Computed values

| compound | space group | case | method | remark | phononic thermal conductivity k_ph at 200 K [W/(m K)] | phononic thermal conductivity k_ph at 400 K [W/(m K)] | phononic thermal conductivity k_ph at 600 K [W/(m K)] |
|---|---|---|---|---|---|---|---|
| MgO | Fm-3m | Pd on Mg's site, charge +2, no free-carrier scattering, 1e20 defects/cm³ | r2SCAN + T-matrix and Boltzmann transport | this method missed its lab check on dopants that give free carriers; the defect's scattering is probably a little low | 57.7 | 30.8 | 20.6 |
| beta-Ga2O3 | C2/m | interstitial C, defects of charge +4 at 1×10²⁰ cm⁻³, no scattering by free electrons or holes, mean over crystal directions | PBEsol (partly with r2SCAN force constants) + T-matrix and Boltzmann transport | the same calculation in r2SCAN missed its lab check on dopants that give free carriers; the defect's scattering is probably a little low; rough, as a distortion around the defect is nearly unstable | 11.3 | 7.23 | 5.45 |
| beta-N4Si3 | P6_3/m | interstitial Pt, charge state 0, defect concentration 1×10²⁰ cm⁻³, orientational average | PBEsol (partly with r2SCAN force constants) + T-matrix and Boltzmann transport | the same calculation in r2SCAN missed its lab check; may not be converged in the phonon mesh; the change in the bonds probably reaches beyond the atoms calculated; this method makes the pure crystal's conductivity far too high | 105 | 64.6 | 45.5 |
| Si | - | Rh on a lattice site, 1 × 10²⁰ cm⁻³ neutral defects, each with 1 unpaired spin | HSE06 (partly with r2SCAN force constants) + T-matrix and Boltzmann transport | the same calculation in r2SCAN missed its lab check; leaves out scattering by the defect's spin or reorientation; rough, as its electronic state depends on the k-points | 50.6 | 36.4 | 28.5 |
| zinc-blende GaAs | F-43m | Hf on Ga's site, neutral, 1 unpaired electron, 1e20 defects/cm³ | HSE06 (partly with r2SCAN force constants) + T-matrix and Boltzmann transport | the same calculation in r2SCAN missed its lab check; leaves out scattering by the defect's spin or reorientation; from a small supercell, whose images affect the defect strongly; the force constants are rough | 30.3 | 18.0 | 12.9 |
| GaSb | - | interstitial H, [defect] = 1×10²⁰ cm⁻³, q = +1, ignoring scattering from mobile carriers | r2SCAN + T-matrix and Boltzmann transport | this method missed its lab check on dopants that give free carriers; the defect's scattering is probably a little low; rough, as an atom is too loosely held to be harmonic | 37.3 | 19.6 | 12.9 |
| argutite (GeO2) | - | interstitial Al, defects of charge +3 at 1×10²⁰ cm⁻³, no scattering by free electrons or holes, mean over crystal directions | r2SCAN + T-matrix and Boltzmann transport | this method missed its lab check on dopants that give free carriers; the defect's scattering is probably a little low | 44.8 | 24.4 | 17.2 |
| Ge | - | Co on a lattice site, 1 × 10²⁰ cm⁻³ neutral defects, each with 1 unpaired spin | HSE06 (partly with r2SCAN force constants) + T-matrix and Boltzmann transport | the same calculation in r2SCAN missed its lab check; leaves out scattering by the defect's spin or reorientation; from a small supercell, whose images affect the defect strongly | 45.4 | 27.4 | 19.9 |
| zincblende GeSi | F-43m | substitutional Cr on the Ge site, ordered structure, charge state -1, 3 unpaired electrons, free-carrier scattering neglected, defect concentration 1 × 10²⁰ cm⁻³ | r2SCAN + T-matrix and Boltzmann transport | this method missed its lab check on dopants that give free carriers; leaves out scattering by the defect's spin or reorientation; rough, as its electronic state depends on the k-points; the real, disordered material conducts heat much less well | 30.0 | 22.6 | 18.6 |
| ZnInGaO4 | R3m | Ir on In's site, ordered model, neutral, 1e20 defects/cm³, averaged over directions | HSE06 (partly with r2SCAN force constants) + T-matrix and Boltzmann transport | the same calculation in r2SCAN missed its lab check; the real, disordered material conducts heat much less well | 39.8 | 16.6 | 10.4 |
| AlN | - | substitutional Cr on the Al site, neutral defect with 3 unpaired electrons, concentration 1 × 10²⁰ cm⁻³, directionally averaged | HSE06 (partly with r2SCAN force constants) + T-matrix and Boltzmann transport | the same calculation in r2SCAN missed its lab check; leaves out scattering by the defect's spin or reorientation; from a small supercell, whose images affect the defect strongly; the force constants are rough | 196 | 111 | 79.4 |